{"compound": "Ca2CdSb2", "space_group": "Pnma", "method": "r2SCAN meta-GGA", "heat of formation [eV atom⁻¹]": -1.0}
{"compound": "K4Ta3O10", "space_group": "I4/mmm, tetragonal", "method": "r2SCAN meta-GGA", "heat of formation [eV atom⁻¹]": -2.7}
{"compound": "ScZr4N5", "space_group": "I4/m, tetragonal", "method": "r2SCAN meta-GGA", "heat of formation [eV atom⁻¹]": -2.0}
{"compound": "HfZr8Nb7C16", "space_group": "P-1", "method": "r2SCAN meta-GGA", "heat of formation [eV atom⁻¹]": -0.9}
{"compound": "BaB2O4", "space_group": "Pbcn, orthorhombic", "method": "r2SCAN meta-GGA", "heat of formation [eV atom⁻¹]": -2.9}
{"compound": "K2Hg2NiBr8", "space_group": "C2/m, monoclinic", "method": "r²SCAN+rVV10", "heat of formation [eV atom⁻¹]": -1.0}
{"compound": "C40 TiSi2", "space_group": "P6_222, hexagonal", "method": "r2SCAN meta-GGA", "heat of formation [eV atom⁻¹]": -0.5, "expt.": "TiSi2 (Fddd): formation enthalpy -42.9 kcal/mol (298 K)"}
{"compound": "BiSb2Te3", "space_group": "P-3m1", "method": "DFT-LDA", "heat of formation [eV atom⁻¹]": -0.1}
{"compound": "Sr23BeHf4O32", "space_group": "Cm, monoclinic", "method": "r²SCAN0", "heat of formation [eV atom⁻¹]": -3.1}
{"compound": "HfRhGa", "space_group": "P-62m", "method": "r2SCAN meta-GGA", "heat of formation [eV atom⁻¹]": -0.9}
{"compound": "BaPd2P4", "space_group": "I4/mmm, tetragonal", "method": "r2SCAN meta-GGA", "heat of formation [eV atom⁻¹]": -0.8}
{"compound": "PdGe64", "space_group": "R-3m, rhombohedral", "method": "revTPSS", "heat of formation [eV atom⁻¹]": 0.0}
{"compound": "calcium-ferrite-type NaFeSnO4", "method": "r²SCAN+U", "heat of formation [eV atom⁻¹]": -1.9}
{"compound": "In4GeSe4", "space_group": "Pa-3, cubic", "method": "HSE06+D3", "heat of formation [eV atom⁻¹]": -0.5}
{"compound": "Cu2ZrBr6", "space_group": "C2/m, monoclinic", "method": "r²SCAN+rVV10", "heat of formation [eV atom⁻¹]": -1.0}
{"compound": "Sr2Bi", "space_group": "I4/mmm, tetragonal", "method": "r2SCAN meta-GGA", "heat of formation [eV atom⁻¹]": -0.9}
{"compound": "Hf3Ir5B2", "space_group": "P4/mbm, tetragonal", "method": "r²SCAN+rVV10", "heat of formation [eV atom⁻¹]": -0.9}
{"compound": "Ca3Au", "space_group": "Pnma", "method": "r2SCAN meta-GGA", "heat of formation [eV atom⁻¹]": -0.5}
{"compound": "La3AlSe6", "space_group": "Cmc2_1, orthorhombic", "method": "r2SCAN meta-GGA", "heat of formation [eV atom⁻¹]": -2.0}
{"compound": "Ca3Pt3Ga", "space_group": "Cmcm", "method": "r2SCAN meta-GGA", "heat of formation [eV atom⁻¹]": -1.0}
{"compound": "BiTeO4", "space_group": "Cc", "method": "r2SCAN meta-GGA", "heat of formation [eV atom⁻¹]": -1.2}
{"compound": "As2OS2", "space_group": "P4/nmm", "method": "r²SCAN+rVV10", "heat of formation [eV atom⁻¹]": -0.3}
{"compound": "YTaSi2", "space_group": "R-3m, rhombohedral", "method": "r2SCAN meta-GGA", "heat of formation [eV atom⁻¹]": -0.4}
{"compound": "PrScS3", "space_group": "Pnma, orthorhombic", "method": "r2SCAN meta-GGA", "heat of formation [eV atom⁻¹]": -2.3}
{"compound": "hercynite (FeAl2O4)", "method": "r2SCAN meta-GGA", "heat of formation [eV atom⁻¹]": -2.7, "expt.": "formation enthalpy -1950.5 kJ/mol, or -2.8879 eV/atom (hercynite, 298 K)"}
{"compound": "Cu4HfTe4", "space_group": "I-42m, tetragonal", "method": "r2SCAN meta-GGA", "heat of formation [eV atom⁻¹]": -0.4}
{"compound": "Ti6AlSb", "space_group": "Pm-3, cubic", "method": "DFT (PBEsol)", "heat of formation [eV atom⁻¹]": -0.3}
{"compound": "Ho6Cu2In", "space_group": "Immm", "method": "r2SCAN meta-GGA", "heat of formation [eV atom⁻¹]": -0.3}
{"compound": "Ti8O2N3", "space_group": "C2/m, monoclinic", "method": "r2SCAN meta-GGA", "heat of formation [eV atom⁻¹]": -1.8}
{"compound": "La2SnO5", "space_group": "Pnma, orthorhombic", "method": "HSE06 hybrid DFT", "heat of formation [eV atom⁻¹]": -2.9}
{"compound": "perovskite YScO3", "system": "spin-paired calculation", "method": "r²SCAN+U+rVV10", "heat of formation [eV atom⁻¹]": -4.0}
{"compound": "Sc4PtTe", "space_group": "P2_1/m, monoclinic", "method": "r2SCAN meta-GGA", "heat of formation [eV atom⁻¹]": -1.0}